compound & symmetry & case & theory & remark & result \\
\hline
hafnium monosilicide (HfSi) & Pnma, #62 & off-center N on Si's site & RPBE + defect scattering theory & not checked against measurements; only the initial slope, as a whole at.% may add far less; spin-orbit coupling would change it & isotropic average of the dilute-limit defect resistivity per at.% 40.0 μΩ cm per at.% \\
the reaction CCHCHCHCC* → CHCHCHC* + C2* on Al-terminated RuAl(100) & - & - & RPBE//rev-vdW-DF2 & - & forward activation barrier from the adsorbed reactant 0.77 eV \\
Ni-terminated Ni2Si(100) surface (δ phase, cell edges b < a < c) dosed with Ni(CH2CHCH2)2 and then Si3H8 during thermal ALD of Ni2Si & - & doses: 10 Pa for 2 s then 100 Pa for 10 s, with 5 s purges & a mean-field microkinetic model on RPBE//rev-vdW-DF2 (worse than guessing on published processes) & this model missed its lab check; growth from the precursor alone may be false; the precursor already loosens a ligand as it lands; the model has no sink for the precursor's carbon, so any that stays limits growth; saturation is unsure, as dense layers rebuild the surface; unlimited, CVD-like growth from an endless supply of gas, off the film's composition, with solid C favoured & net Ni gain per ALD cycle at a substrate temperature of 400 °C 150000 atoms/nm²; net Si gain per ALD cycle at a substrate temperature of 400 °C 250000 atoms/nm² \\
sphalerite zinc selenide & - & Ge_{Se} center & r²SCAN with HSE06 band edges + a polaron self-interaction correction & may be too deep; the host's gap may be too narrow & (-/2-) level relative to the valence band maximum 2.06 eV; (-/2-) level's depth below the conduction band minimum 0.36 eV \\
the reaction MoI4* + Si* → MoI3* + SiI* on Si-terminated Mo3Si(110) & - & - & harmonic transition-state theory on RPBE//rev-vdW-DF2 & only an estimate, as no saddle converged & 200 °C forward rate constant per site at unit coverages, log10(k/s⁻¹) 7.9; 300 °C forward rate constant per site at unit coverages, log10(k/s⁻¹) 8.7; 400 °C forward rate constant per site at unit coverages, log10(k/s⁻¹) 9.3; log10 of the backward rate constant in site⁻¹ s⁻¹ at 300 °C and unit coverages 2.7 \\
the reaction SiBrI* → SiBr* + I* on Si-terminated TaSi2(10-12) & - & - & harmonic transition-state theory on r²SCAN+rVV10//rev-vdW-DF2 & the same calculation in rev-vdW-DF2 missed its lab check on barriers; the surface itself rearranges & log10 of the backward rate constant in site⁻¹ s⁻¹ at 300 °C and unit coverages 3.7 \\
InGaZnO4 (amorphous, low density, 5.53 g/cm³) & - & Ga atom (bonded to 4 O; 3.51 Å from the defect) at interstitial H (charge -1; as H on metal; nearest metals In at 1.7 Å, Ga at 2.9 Å, In at 2.9 Å, Ga at 3.4 Å and Ga at 3.5 Å) & r2SCAN & not checked against measurements; a learned potential made the glass; usually not the lowest form at this charge; includes a lasting rearrangement of the glass; without the cell's charged background, about 0.2 eV higher per unit of positive charge; with the core hole its sign may differ & initial-state Ga 1s core-level shift (CLS) from the mean Ga binding energy in the defect-free film -0.24 eV; defect-induced initial-state shift in the Ga 1s binding energy of the same atom 0.03 eV \\
interstitial O2 in a-InGaZnO with In:Ga:Zn = 1:4:1 & - & site adjoining a void, optimized at q = 0 to O2 of spin multiplicity 3, one O with a 2.44 Å bond to Zn, the other with no M–O bond, εF at the CBM, chemical potential from O2 gas & DD-PBE0 & a learned potential made the glass; not checked against measurements, and a related check on crystals missed; without dispersion; one site in one model & formation energy of the defect in the 0 charge state 1.63 eV; formation energy of the defect in the -1 charge state 0.50 eV; formation energy of the defect in the -2 charge state -1.26 eV \\